Calculated properties

At the r2SCAN+rVV10 with HSE06 band edges level, the cubic CsHgF₃(100)/cubic In₂O₃(100) interface shows a valence band offset ΔEv (positive if lower in In₂O₃) of 0.293 eV and a conduction band offset ΔEc (positive if lower in In₂O₃) of 0.0215 eV.